Simulation summary

Compound, Space group, System, Theory, Remark, Result
β-Si3N4, -, "Mg dopant on a Si site (Mg_Si), μ_tot(q = -1) = 1 μB, μ_tot(q = -2) = 0 μB", HISS + one-dimensional multiphonon theory with HSE06 coupling, "from an extrapolated curve; near or past the s-wave limit, so it only shows fast capture; such values missed their lab check badly, and real capture can be far faster", direct MPE hole capture cross section at 300 K (initial charge -2) 8.1e-15 cm²
diamond cubic Si, Fd-3m, "interstitial Mg, net spin 0 μB at charge +2 and 1 μB at charge +1", HSE06 + one-dimensional multiphonon theory, "depends on the cell's size; from an extrapolated curve; other routes probably dominate; such values missed their lab check badly, and real capture can be far faster", "electron-capture cross section of the +2 charge state at 300 K, direct multiphonon process 5.2e-22 cm²; electron-capture cross section of the +2 charge state at 150 K, direct multiphonon process 2.3e-22 cm²; electron-capture cross section of the +2 charge state at 450 K, direct multiphonon process 1.3e-21 cm²; electron trapping coefficient at 300 K via direct multiphonon emission, trap charge state +2 prior to capture 1.1e-14 cm³/s; local Arrhenius activation energy of the electron-capture cross-section σn at about 300 K, trap charge +2 before capture 0.05 eV"